Computed values

## amorphous Ga-Zn-O with Ga:Zn = 5:1, O atom (bonded to 2 Ga and 1 Zn; 3.94 Å from the defect) at an O vacancy holding two H (charge +2; as one H on metal and a hydroxyl; the missing O was bonded to 3 Ga; nearest metals Ga at 1.8 Å, Ga at 2.0 Å, Ga at 2.2 Å, Ga at 3.1 Å and Zn at 3.6 Å)
DFT (r2SCAN) results
remark: such values missed their lab check; a learned potential made the glass
electric quadrupole coupling constant C_Q of the O-17 nucleus: 5.25 MHz
quadrupolar asymmetry parameter η_Q: 0.38